First-principles data

Q: What does r²SCAN+rVV10 give for a capacitor at V = 0 (film: wurtzite Al0.67Sc0.33N (0001), both electrodes: TiN (111) with Ti termination) (8 cation planes thick, ordered alloy with zigzag chains of the rarer cation, rock-salt TiN strained to fit the film, abrupt single-domain model, with 2/3 N added for each outermost cation at its top interface, polarized away from the top interface) (remark: not checked against measurements; the electrode is strained by up to 5.6%; an electrode reconstructed)?
A: The shift of the top interface's electron barrier from the stoichiometric interface's is 1.12 eV.

Q: What does r2SCAN give for polar orthorhombic (Pca21) ZrO2 with Ce on 6.25% of the cation sites ((111) film at -3% biaxial strain, one quasi-random Zr30Ce2O64 cell, uniform polarization reversal through the tetragonal structure) (remark: not checked against measurements)?
A: The switching barrier is 23.1 meV per formula unit, the energy of the reversed state relative to the start, with the dopants left in place is 10.5 meV per formula unit and the spontaneous polarization (half the charge switched along c) is 54.0 μC/cm².

Task: estimate the optB88-vdW//rev-vdW-DF2 result for the loss of one O atom from adsorbed HCO to the Ru(10-11) surface, leaving CH* and O* (remark: the same calculation in rev-vdW-DF2 missed its lab check).
Answer: activation barrier from the adsorbed reactant 0.56 eV

Task: estimate the CCSD(T)//PBE0-D3(BJ) result for the gas-phase reaction SiH2(AsH3) → SiH2 + AsH3 (remark: not checked against measurements; a species has a lower, rearranged form).
Answer: bond dissociation enthalpy at 298 K 72.0 kJ/mol

Task: estimate the PBE0-D3(BJ)//ωB97X-D3(BJ) result for the abstraction reaction Zn(C2H5)2 + OH → Zn(CH3CH)(C2H5) + H2O in the gas phase (remark: the same calculation in ωB97M-V missed its lab check on activation energies).
Answer: activation enthalpy at 298 K (from separated reactants, doublet path) -60.9 kJ/mol

Q: What does a mean-field microkinetic model on rev-vdW-DF2 (worse than guessing on published processes) give for thermal ALD of molybdenum films on Mo(321) from MoO2I2, with H2 as the second reactant (doses: 10 Pa for 2 s then 100 Pa for 10 s, with 5 s purges) (remark: this model missed its lab check; every site acts as a step edge in the model; saturation is unsure, as dense layers rebuild the surface; no growth of Mo, with solid MoO2 favoured; that may be false, as this functional puts deposition too far uphill; not yet steady)?
A: The net Mo growth per cycle (200 °C) is 0.023 atoms/nm².

Task: estimate the r²SCAN on r²SCAN+rVV10 geometries result for a C atom (bonded to H and 2 C, and to 2 W of the surface; one of 2 alike) of intact adsorbed thiophene on bare W(110) surface (coverage 0.88 per nm²) (remark: at best metastable, as a reacted form is lower).
Answer: Bader charge of C (ground state) -0.33 e, Bader charge of C (with the core hole, counting its charge) -1.21 e and adsorbate's gain of Bader electrons with the core hole (which overstates the charge transfer) 0.85

Task: estimate the transition-state theory on r²SCAN+rVV10 result for one H2O molecule in vitreous Al2SiO5 (at one cell's bottleneck, in a ring of 4 Al, 2 Si and 6 O atoms, centred 1.58 Å from the nearest atom of the undisturbed glass, closest contact H to O 1.35 Å) (remark: not checked against measurements; a learned potential made the glass; may hold only below about 10^-7 Pa; for the intact gas, which may also react with the glass; a lower path may be missing; uncertain by an order of magnitude or more; a real film may be far more permeable).
Answer: log10 of the permeability in mol/(m s Pa) (that cell's, dilute gas, 25 °C) -42.2

Task: estimate the transition-state theory on ωB97M-V//r²SCAN+rVV10 result for the etch step (*N)3SiF + H2O(g) → (*N)2SiF(OH) + *NH (H2O breaking the Si-N back bond) on amorphous Si3N4 with 4.3 NH2 and 4.3 NH per nm² (at a site where one Si atom starts bonded to F at 1.59, N at 1.73, N at 1.76, N at 1.78 Å, 1.16 nm² cell) (remark: r2SCAN+rVV10 missed its lab check on barriers; its edge-sharing tetrahedra may be unusually reactive; one patch of a glass that a learned potential made; one site of one small amorphous model; the surface is metastable, as it has a lower form).
Answer: log10 of the rate of crossing the barrier in s⁻¹ (from the gas at 1 Torr, per free site, 25 °C) -7.3, log10 of the rate of crossing the barrier in s⁻¹ (from the gas at 1 Torr, per free site, 250 °C) -3.6, log10 of the rate of crossing the barrier in s⁻¹ (from the gas at 1 Torr, per free site, 600 °C) -1.5, log10 of the rate constant of crossing the barrier in s⁻¹ (from the adsorbed state, 25 °C) -6.2, log10 of the rate constant of crossing the barrier in s⁻¹ (from the adsorbed state, 250 °C) 1.4 and log10 of the rate constant of crossing the barrier in s⁻¹ (from the adsorbed state, 600 °C) 5.3

Task: estimate the ωB97M-V//ωB97X-D3(BJ) result for gaseous SnF2(NH2)2 (name: diamidodifluorotin).
Answer: Sn 5s share of the extra electron's orbital in the relaxed anion 29 %, Sn 5p share of the extra electron's orbital in the relaxed anion 26 %, N 2p share of the extra electron's orbital in the relaxed anion 23 %, F 2p share of the extra electron's orbital in the relaxed anion 14 %, share of the extra electron's orbital in the relaxed anion that lies outside the free atoms' occupied shells 6 % and root-mean-square radius of the extra electron's orbital in the relaxed anion 2.0 Å

Task: estimate the r2SCAN result for an O atom (bonded to 1 In and 2 Ga; 3.68 Å from the defect) at interstitial H (charge -1; as a hydroxyl; nearest metals In at 2.6 Å, In at 2.8 Å, Ga at 2.9 Å, Ga at 3.0 Å and Ga at 3.4 Å) in non-crystalline In-Ga oxide of metal composition In:Ga = 1:2 (remark: such values missed their lab check; a learned potential made the glass; metals trap two of the electrons, and in HSE06 such forms are almost never as stable as charge +1).
Answer: quadrupole coupling C_Q of ¹⁷O 4.57 MHz and field-gradient asymmetry η 0.46

Task: estimate the transition-state theory on r²SCAN+rVV10 result for the reaction Mo(PhEt)2 → Mo(PhEt)* + PhEt* (Mo(PhEt)2 = bis(ethylbenzene)molybdenum) at a full inhibitor layer of acetylacetone (enol) (bound by Hacac → C5H7O2* + ½ H2; 3.4 per nm²), less one molecule per cell, on pristine TiN(100) (1.78 nm² cell, gas at 10 Pa) (remark: not checked against measurements; from a constrained structure, not a true saddle; its electronic state is in doubt; the final products' energy is unknown; with estimated vibrations).
Answer: log10 of the net rate per site in s⁻¹, ignoring competing reactions (150 °C) -57.3, log10 of the net rate per site in s⁻¹, ignoring competing reactions (250 °C) -46.7 and log10 of the net rate per site in s⁻¹, ignoring competing reactions (350 °C) -39.4